Computed values

| Compound | Space group | Case | Theory | Remark | Result |
|---|---|---|---|---|---|
| Nb3Al2 | P4/mbm | at 10 GPa | LAK | - | density of states N(E) averaged over approximately E_F ± 0.2 eV 0.339 states/eV per atom |
| Sr₂RuCuZn₆ | C2/m | - | WC | - | density of states N(E) averaged over approximately E_F ± 0.2 eV 0.491 states/eV per atom |
| Cd₆Ag₂Ga | P3̄m1 | - | GGA-PBEsol | - | density of states N(E) averaged over approximately E_F ± 0.2 eV 0.286 states/eV per atom |
| 1T-VTe₂ | - | +3% biaxial strain in the (0001) plane, other dimensions held | LDA+SOC | - | density of states N(E) averaged over approximately E_F ± 0.2 eV 0.905 states/eV per atom; largest on-site spin moment 0.851 μB; maximum absolute m_orb over all atomic sites 0.005 μB |
| InSnS | R3̄m | - | rev-vdW-DF2 | - | density of states N(E) averaged over approximately E_F ± 0.2 eV 0.170 states/eV per atom |
| WSnS₄ | Cm | on the lattice of WSnSe4 | HSE12+SOC | - | density of states N(E) averaged over approximately E_F ± 0.2 eV 0.159 states/eV per atom |
| Mg₂RhAl₃ | R3̄m | at 10 GPa | BLYP | - | density of states N(E) averaged over approximately E_F ± 0.2 eV 0.308 states/eV per atom |
| TaNiSi₂ | Cmcm | on the lattice of ZrNiSi2 | HSE | - | density of states N(E) averaged over approximately E_F ± 0.2 eV 0.356 states/eV per atom |
| Pb₂H₃Br | P3̄m1 | - | v2-sregTM | - | density of states N(E) averaged over approximately E_F ± 0.2 eV 0.016 states/eV per atom |
| B19 WIr | Pmma | +1.12% shear strain between [001] and [100] | r²SCAN | - | density of states N(E) averaged over approximately E_F ± 0.2 eV 0.593 states/eV per atom; avg. Fermi velocity v_F 5.668 10⁵ m/s; strain energy E_s 0.994 meV atom⁻¹; shearing stress 1.936 GPa |
| La₄Pb₂O | I4/mmm | on the lattice of La4Sn2O | GGA-PBEsol | doubtful: the average over energy may be far from the value at the Fermi level itself, and can even change the other way | density of states N(E) averaged over approximately E_F ± 0.2 eV 1.156 states/eV per atom |
| Fe₂CoB₂ | Immm | at 5 GPa | GGA-PBEsol | - | density of states N(E) averaged over approximately E_F ± 0.2 eV 0.760 states/eV per atom; spin polarization near E_F -24.62 %; largest on-site spin moment 1.606 μB; MAE per atom (> 0 for easy axis) -0.053 meV atom⁻¹; magneto-crystalline anisotropy energy (MAE) per volume (positive values favour an easy axis) -1.026 MJ/m³; M_orb for the most magnetic atomic species 0.031 μB |
| Fe2Te | Cmcm | on the lattice of Ni2Te | r2SCAN+rVV10 | - | density of states N(E) averaged over approximately E_F ± 0.2 eV 0.611 states/eV per atom; spin polarization near E_F -17.33 %; largest on-site spin moment 2.878 μB |
| Sc₂AuS | Cmcm | on the lattice of Sc2CuS | GGA-PBEsol | - | density of states N(E) averaged over approximately E_F ± 0.2 eV 0.458 states/eV per atom |
| W9Cu | Cmmm | - | AM05 | - | density of states N(E) averaged over approximately E_F ± 0.2 eV 0.482 states/eV per atom |
| Zr₂NiSbP | P6₃/mmc | - | GGA-PBEsol | - | density of states N(E) averaged over approximately E_F ± 0.2 eV 0.597 states/eV per atom |
| TiIrCu4 | F-43m | +2.4% biaxial strain in the (001) plane | r2SCAN+rVV10+SOC | - | density of states N(E) averaged over approximately E_F ± 0.2 eV 0.785 states/eV per atom; strain energy E_s 14.46 meV atom⁻¹; avg. in-plane stress (+ = tension) 7.492 GPa |
| Nb2Ta3Mo4 | P-3m1 | - | GGA-PBEsol | - | density of states N(E) averaged over approximately E_F ± 0.2 eV 0.695 states/eV per atom |
| PrTiGe | P4/nmm | +0.8% biaxial strain in the (100) plane | r²SCAN | doubtful | density of states N(E) averaged over approximately E_F ± 0.2 eV 1.096 states/eV per atom; spin polarization near E_F 22.00 % |
| HfTaSnSe₆ | Cm | at 1.5 GPa | rev-vdW-DF2 | - | density of states N(E) averaged over approximately E_F ± 0.2 eV 0.257 states/eV per atom |
| U2Pt2Sn | P4/mbm | - | LDA | - | density of states N(E) averaged over approximately E_F ± 0.2 eV 2.889 states/eV per atom; spin polarization near E_F 75.20 %; largest on-site spin moment 1.537 μB |
| TiPtRu₂ | P2₁/m | - | GGA-PBEsol | - | density of states N(E) averaged over approximately E_F ± 0.2 eV 0.975 states/eV per atom |
| SrCaCu2Al6 | Amm2 | - | LDA | - | density of states N(E) averaged over approximately E_F ± 0.2 eV 0.372 states/eV per atom |
| Pt₆Ag₂Zn | Fmmm | +2.4% biaxial strain in the (001) plane | GGA-PBEsol | - | density of states N(E) averaged over approximately E_F ± 0.2 eV 0.968 states/eV per atom; strain energy E_s 11.10 meV atom⁻¹; avg. in-plane stress (+ = tension) 4.605 GPa |
| Ti₂Fe₂Rh₂ZnAl | P4̄m2 | - | BEEF-vdW | - | density of states N(E) averaged over approximately E_F ± 0.2 eV 0.874 states/eV per atom; spin polarization near E_F -31.84 %; largest on-site spin moment 0.246 μB |
| Cs₂IrF₆ | P3̄m1 | - | BLYP | - | density of states N(E) averaged over approximately E_F ± 0.2 eV 0.901 states/eV per atom; spin polarization near E_F -98.48 %; largest on-site spin moment 0.668 μB |
| theta-Al2Cu | I4/mcm | - | PBEsol+D3(BJ) | - | density of states N(E) averaged over approximately E_F ± 0.2 eV 0.339 states/eV per atom |
| Co₅Ni | Cmmm | - | PBEsol+SOC | - | density of states N(E) averaged over approximately E_F ± 0.2 eV 1.173 states/eV per atom; largest on-site spin moment 1.666 μB; maximum absolute m_orb over all atomic sites 0.074 μB |
| TaCoNi | Cmcm | - | WC | - | density of states N(E) averaged over approximately E_F ± 0.2 eV 0.745 states/eV per atom |
| Mg7In | P-6m2 | - | vdW-DF2 | - | density of states N(E) averaged over approximately E_F ± 0.2 eV 0.424 states/eV per atom |
| HfZrVS₆ | R3 | - | optB88-vdW | - | density of states N(E) averaged over approximately E_F ± 0.2 eV 0.559 states/eV per atom; spin polarization near E_F 97.29 %; largest on-site spin moment 1.076 μB |
| As4Te3 | R-3m | -1.6% biaxial strain in the (0001) plane | LDA | doubtful | density of states N(E) averaged over approximately E_F ± 0.2 eV 0.106 states/eV per atom |